Computed values

benzaldehyde adsorbed on TiN(111), with a full layer of O in the places of the next N, and H on one O in three, coverage 1.08 per nm², intact / rev-vdW-DF2 (remark: an idealized termination; a bond of the surface opens) / shortest bond from adsorbate O to surface Ti 1.88 Å